Simulation summary

trigonal barium lead niobium oxide Ba₃Pb₂Nb₄O₁₅ (P3m1); PBEsol (remark: doubtful); hole mass (harmonic mean over directions): 1.979 m_e
rhombohedral lutetium molybdenum nitride LuMoN₂ (R3̄m), on the lattice of ScMoN2; vdW-DF-cx; density of states within about 0.2 eV of the Fermi level: 0.345 states/eV per atom; mean Fermi velocity: 5.099 10⁵ m/s
Hf8Ni (I4/mmm); PBEsol; volume: 19.9 Å³/atom
Li2CdSiS2Se2 (Cc), -0.75% biaxial strain in the (001) plane; PBEsol; mean electron effective mass: 0.22 m_e
trigonal La₂STeH₂ (P3̄m1), +3% uniaxial strain along [1-100]; PBEsol+D3(BJ); mean electron effective mass: 0.36 m_e
orthorhombic Bi₃Ca₈PO₂ (Amm2); HSE06; calculated band gap: 1.66 eV
tetragonal Bi₂Ca₂SrBaO (I4mm); MACE-MPA-0+D3(BJ) (machine-learned potential); volume: 29.4 Å³/atom
V3Ni (Pm-3n), -2% uniaxial strain along [111]; PET-OMAD-S (machine-learned potential); volume: 12.1 Å³/atom
tetragonal Co₄Ga₃Sn intermetallic (P4/mmm), +1.5% uniaxial strain along [100]; PBEsol; volume: 12.3 Å³/atom
SrBiPO6 (P312); LMBJ; calculated band gap: 2.91 eV
tetragonal Y₅AgIn₄ intermetallic (P4/mmm); PET-OMat-S (machine-learned potential); shear modulus (Hill average): 26.07 GPa; Young's modulus (Hill average): 67.99 GPa; elastic constant C11: 79.25 GPa; elastic constant C12: 41.19 GPa; elastic constant C13: 51.92 GPa; elastic constant C33: 72.68 GPa
cubic neptunium antimonide NpSb (Fm3̄m); PBEsol; net magnetic moment: 1.96 μB/atom
tetragonal Ag₅Li₃ intermetallic (P4/mmm), -0.5% biaxial strain in the (110) plane; r2SCAN; strain normal to the (110) plane: 0.743 %
monoclinic CdAg₂SiSSe₃ (Cm); GAM; bulk modulus: 40 GPa
rhombohedral lanthanum tantalum phosphide LaTaP₂ (R3̄m); PET-MAD-S 1.6 (machine-learned potential) (remark: without LO-TO splitting); highest zone-center phonon frequency: 360 cm-1
orthorhombic Fe₄PtNi intermetallic (Cmmm); PBEsol; net magnetic moment: 1.85 μB/atom